{"compound": "monoclinic NaLaCo₂O₅", "space_group": "P2₁/m", "system": "without spin polarization", "method": "r²SCAN+U", "formation energy from the elements [eV atom⁻¹]": -2.07}
{"compound": "Fe6CoGe", "space_group": "P4/mmm", "system": "(112) surface", "method": "r2SCAN meta-GGA", "work function Φ [eV]": 4.73}
{"compound": "Na2AgTiCl6", "space_group": "P-31c", "method": "r2SCAN meta-GGA", "remark": "the magnetic order is undecided", "magnetization M [μB/atom]": 0.10}
{"compound": "Sc17SnSe18S18", "space_group": "P1", "method": "r2SCAN meta-GGA", "formation energy from the elements [eV atom⁻¹]": -1.62}
{"compound": "hexagonal Nb₄In₂SnB₂", "space_group": "P6̄m2", "method": "r²SCAN+rVV10, with faces that a learned potential relaxed and DFT didn't", "energy of formation of a 5 nm nanocrystal based on surface slabs optimised with an ML potential instead of DFT [eV atom⁻¹]": -0.179}
{"compound": "orthorhombic Co₂NiSn₃", "space_group": "Cmmm", "method": "r2SCAN meta-GGA", "maximum atomic magnetic moment μ_max [μ_B]": 1.04, "magnetisation μ0M [T]": 0.00, "spin polarization ratio at the Fermi energy (absolute value) [%]": 0.00, "energy gain of the FM state over the most stable alternative spin configuration [meV per magnetic atom]": -36}
{"compound": "hexagonal TiVInC", "space_group": "P6₃mc", "method": "r2SCAN meta-GGA", "crystallographic density Dx [g/cm^3]": 6.63, "decomposition energy (negative if stable) [meV atom⁻¹]": 4, "crystal binding energy relative to isolated atoms [eV atom⁻¹]": 5.45, "DOS at the Fermi level [per eV per atom]": 0.49}
{"compound": "rhombohedral Zr₃Sn₂N₂(0001) surface", "space_group": "R3̄m", "method": "r2SCAN meta-GGA", "surface energy σ [J m-2]": 0.58}